First-principles data

Formula & Case & Theory & Remark & ⁶⁷Zn quadrupolar coupling constant C_Q [MHz] \\
\hline
amorphous gallium-zinc oxide (1:1 Ga:Zn) & Zn atom (bonded to 4 O; 3.53 Å from the defect) at interstitial H (charge +1; as a hydroxyl; nearest metals Ga at 2.4 Å, Ga at 2.4 Å, Zn at 2.5 Å, Zn at 2.6 Å and Zn at 2.9 Å) & HSE06 on r²SCAN geometries & such values missed their lab check; a learned potential made the glass & -20.2 \\